Calculated properties

Task: estimate the TPSSh result for Mg3BN3 in P4/mmm (-1% biaxial strain in the (001) plane).
Answer: calculated smallest direct gap 1.222 eV

Q: What does DD-PBE0 give for LaTiTaO₆ in P3̄1c?
A: The calculated smallest direct gap is 5.743 eV.